Calculated properties

GGA-PBEsol gives a Pb_In center (site 3 of 3) in Au2In3Sb (No. 115) (doped with 16.7% lead) a density of states within about 0.4 eV of the Fermi level of 0.370 states/eV per atom.
r²SCAN predicts that Tl substituting for Ga in La2Au4GaGe3 (P-4m2) (1 in 4) has a density of states within about 0.4 eV of the Fermi level of 0.354 states/eV per atom.
r²SCAN predicts that Sn2Si9C (No. 156) has a density of states within about 0.4 eV of the Fermi level of 0.152 states/eV per atom.
r²SCAN predicts that a Rh(001) slab (t_film = 9.4 Å) has a surface energy of 2.61 J/m2.